Calculated properties

Q: What does GGA-PBEsol give for Pt₂NiCu₂Al₇ (#8)?
A: The β of the conventional cell is 99.89 °.